Calculated properties

## P42/mnm FeF2(110) on Pnma SrZnO2(101)
r2SCAN+rVV10 with HSE06 band edges results
valence band offset ΔE_v (positive if lower in SrZnO2): 0.40 eV
conduction band offset ΔE_c (positive if lower in SrZnO2): 0.25 eV